DFT results

LiNa3Nb4O12 (R3, no. 146) by rSCAN (remark: doubtful: it includes the strain energy of another functional's geometry) → alloy formation enthalpy from the R3c parent compounds LiNbO3 and NaNbO3 12.51 meV per atom